## tetragonal Hf3C2N (space group I4/mmm)
DFT (PBEsol) results
calculated band gap: 0.00 eV

## tetragonal Sc2MnAgC (space group P4/mmm), ε_[001] = +1%, uniaxial
DFT (PBEsol) results
calculated band gap: 0.00 eV

## monoclinic NaLiMg2I6 (space group Cm)
hybrid DFT (HSE06) results
calculated band gap: 4.31 eV

## L12 Ni3Ge
HISS results
calculated band gap: 0.00 eV

## K2TiF4Cl2 (space group C2/m)
DFT-LDA results
calculated band gap: 3.27 eV

## cubic Hf2RuCu (space group Fm-3m)
sX-LDA results
calculated band gap: 0.00 eV

## hexagonal RbCd5 (space group P6/mmm), cell parameters taken from RbAu5
hybrid DFT (HSE06) results
calculated band gap: 0.00 eV

## monoclinic GeSi7 (space group Cm), ε_biax = -2.4% in the (001) plane, all other strains zero
LC-ωPBE results
calculated band gap: 5.04 eV